First-principles data

HSE06+D3 run on SbCl5 (P21/c) finished: calculated band gap = 3.17 eV
rMS-RPBEl run on ordered ScAs0.5Sb0.5 (R-3m) finished: calculated band gap = 0.00 eV
r2SCAN+SOC run on CrS (P63/mmc) (remark: not the ground state) finished: calculated band gap = 0.00 eV
LAK run on SnC2N2Se2 (P-1), lattice fixed to that of SnC2N2S2 finished: calculated band gap = 2.39 eV